{"compound": "rock-salt FK", "method": "DFT-PBEsol", "remark": "doubtful", "theoretical electronic band gap [eV]": 6.1, "lab value": "band gap = 10.7 eV (rocksalt)"}
{"compound": "rock-salt CaO", "system": "uniaxial strain ε = -1.5% along [001]", "method": "DFT-PBE", "theoretical electronic band gap [eV]": 3.5, "lab value": "unstrained CaO (Fm-3m): band gap = 7.0 eV"}
{"compound": "rutile SnO2", "space_group": "P42/mnm", "method": "HSE06@PBE", "theoretical electronic band gap [eV]": 2.7, "lab value": "band gap = 3.6 eV (bulk)"}
{"compound": "wurtzite ZnO", "space_group": "P63mc", "system": "at 5 GPa", "method": "HSE06@PBE", "theoretical electronic band gap [eV]": 2.7, "lab value": "ZnO (wurtzite, P63mc) at ambient pressure: band gap = 3.2 eV"}
{"compound": "rock-salt MgO", "method": "GW (G0W0 from PBE)", "theoretical electronic band gap [eV]": 7.3, "lab value": "band gap = 7.8 eV (direct)"}
{"compound": "cubic F6GeRb2", "space_group": "Fm-3m", "method": "GW (G0W0 from PBE)", "theoretical electronic band gap [eV]": 10.7}
{"compound": "CdSe", "space_group": "P6_3/mmc", "method": "DFT-r2SCAN", "theoretical electronic band gap [eV]": 0.5, "lab value": "CdSe (P63mc): band gap = 1.7 eV (300 K)"}
{"compound": "TaAl3", "space_group": "P4/mmm", "method": "DFT (LDA)", "theoretical electronic band gap [eV]": 0.0, "lab value": "TaAl3 (I4/mmm): band gap = 0 eV (metallic, no gap)"}